DFT results

When CaMg2Se3 (P-3m1) is calculated with r2SCAN+rVV10, the average volume per atom is 22.0 Å³/atom.
We ran r2SCAN on Gd8MnGa7O24 (P21/c) (remark: the magnetic order is undecided) and found that its maximum atomic magnetic moment μ_max is 6.86 Bohr magnetons, its volume magnetization μ0M is 0.00 T and its FM stabilisation energy against the most favourable competing order is -4 meV per magnetic atom.
We ran HSE06 on Mg4CdTe5 (P3m1) and found that its calculated smallest direct band-gap energy Eg,dir is 2.49 eV and its calculated SOC-corrected band gap is 2.20 eV.
We ran r2SCAN on UPt6Ga (P4/mmm) and found that its ΔHf is -0.64 eV atom⁻¹.
When CaCN2 (calcium cyanamide) (R-3m) is calculated with r2SCAN, the net magnetization is 0.00 μ_B/atom.
When Mg3SeS2 (Immm) is calculated with r2SCAN+rVV10, the net magnetization is 0.00 μ_B/atom.
When Hf6O11F2 (P-1) is calculated with r2SCAN, the average volume per atom is 11.6 Å³/atom.
When BaCaY2F10 (I4/mmm) is calculated with r2SCAN+rVV10, the average volume per atom is 13.6 Å³/atom.
We ran r2SCAN+D4 on Nb3Te2I6 (P3m1) (remark: the magnetic order is undecided) and found that its net magnetization is 0.09 μ_B/atom.
When the (010) surface of ZnS (Cmcm) is calculated with r2SCAN+rVV10, the ionization energy (IE) calculated with a semilocal XC functional is 6.38 eV and the E_vac − E_CBM (semilocal DFT) is 3.79 eV. Experimentally, ZnS (phase not stated) has an ionisation energy of 7.5 eV (photothreshold) and an electron affinity of 3.9 eV (300 K).
We ran r2SCAN on K5Pt2H2S4O12Cl4F (Cm) and found that its average volume per atom is 18.4 Å³/atom.
We ran r2SCAN+rVV10 on Ag2SiSe3 (Cmc21) and found that its ΔHf is -0.29 eV atom⁻¹.
We ran r2SCAN on the LaAg35 (10-10) surface (P-6m2) and found that its surface energy σ is 0.88 J/m2.
When TlPbIn9Hf3(BO3)14 (R3) is calculated with r2SCAN, the modulus of rigidity is 54 GPa and the Young's modulus of elasticity is 142 GPa.
When BaY4Ga5 (Cmcm) is calculated with r2SCAN+rVV10 (remark: the magnetic order is undecided), the net magnetization is 0.07 μ_B/atom.
We ran r2SCAN on Ni2ZnSi (P4/mmm) and found that its average volume per atom is 11.3 Å³/atom.
We ran DD-RSH-CAM with spin-orbit coupling on RbBa2Sr2Ca2H5S4 (I4/mmm) and found that its calculated DD-RSH-CAM Eg(min. direct) − Eg(fundamental) is 0.27 eV.
When the Cs2La4Th2Ge5Se7 (001) surface (P1) is calculated with r2SCAN, the surface energy σ is 0.21 J/m2.
We ran r2SCAN on V2Tc (P-3m1) and found that its D_calc is 8.24 g/cm³, its energy above the convex hull of competing phases is 23 meV per atom, its cohesive energy of the solid is 5.57 eV atom⁻¹ and its DOS(EF) is 0.54 per eV per atom.
We ran r2SCAN on RuIrF6 (R-3) and found that its modulus of rigidity is 31 GPa and its Young's modulus of elasticity is 79 GPa.
We ran r2SCAN+rVV10 on Mg6GeTe8 (Imm2) and found that its bulk modulus B is 30 GPa.
When a (10-11) slab of Ba2TiO3(TeO3) (R3) is calculated with r2SCAN, the surface energy σ is 0.61 J/m2.
When Ta6CN2 (P-31m) is calculated with PBEsol, the calculated energy gap is 0.00 eV.
We ran r2SCAN+rVV10 on Ba2LuGa3O8 (P4/mmm) and found that its average volume per atom is 12.6 Å³/atom.
We ran r2SCAN on Pt19Ag6Au5B4 (P1) (remark: with spin-orbit coupling) and found that its energy above the convex hull of competing phases is 52 meV per atom.
We ran PBEsol on CaPuO4 (R-3m) and found that its ΔHf is -2.79 eV atom⁻¹.
When Bi3Pd3O11 (Pn-3) is calculated with r2SCAN, the modulus of rigidity is 66 GPa and the Young's modulus of elasticity is 173 GPa.
When CaTa2O4 (Pbcm) is calculated with the study of doping limits (r2SCAN, against HSE06's band edges), the n-type Fermi-level pinning position below the conduction band edge is 1.33 eV.
When Ag16Cd7PdSi8Se24S8 (P1) is calculated with HSEsol, the ΔHf is -0.45 eV atom⁻¹.
When Ca2CoFeO5 (Ima2) is calculated with r2SCAN, the bulk modulus B is 137 GPa.
When GeOsSe (Pmn21) is calculated with r2SCAN+rVV10, the modulus of rigidity is 116 GPa and the Young's modulus of elasticity is 281 GPa.
We ran r2SCAN on Tl2RuO6 (P42/mnm) and found that its D_calc is 8.44 g/cm³, its energy above the convex hull of competing phases is 123 meV per atom, its cohesive energy of the solid is 3.80 eV atom⁻¹ and its DOS(EF) is 0.23 per eV per atom.